crystal & symmetry & system & method & result \\
\hline
CuAg3Cl4 & P-43m & - & GFN1-xTB (tight binding) & volume 26 A^3/atom \\
Nb$_{2}$RuNiSi$_{2}$ & R$\bar{3}$m, #166 & - & MACE-MPA-0 (machine-learned potential) & elastic stiffness coefficient c$_{44}$ 51.80 GPa; Poisson's ratio ν$_{H}$ in the Hill approximation 0.358; longitudinal wave velocity of the polycrystalline aggregate 5.164 km s⁻¹; S-wave velocity of the polycrystalline material 2.428 km s⁻¹; Debye characteristic temperature from elastic data 323.1 K \\
TiNbN$_{2}$ & P4/mmm, #123 & under uniaxial strain of -1.6% in the [001] direction & PBEsol & lattice parameter along the a axis 3.054 Å; unit-cell parameter c 4.222 Å; ρ$_{calc}$ 7.120 g/cm3; average distance from each atom to its closest neighbor 2.111 Å; minimum distance from Ti to its nearest neighbors 2.111 Å; longest Ti–X distance (X = first-shell neighbor) 2.159 Å \\
In$_{2}$Ga$_{2}$P$_{3}$As & R3m, #160 & - & GFN1-xTB (tight binding) & volume 24 A^3/atom \\